{"formula": "Mg5Co6Al", "sg": "Immm", "xc": "r2SCAN+rVV10", "E_f [eV per atom]": 0.2}